{"compound": "AgAlO2", "space_group": "Pna21", "method": "DFT-PBEsol", "E_form [eV per atom]": -1.9}
{"compound": "monoclinic BeAlSiPN2", "space_group": "Cc, No. 9", "method": "AFQMC", "E_coh per atom [eV per atom]": 5.128}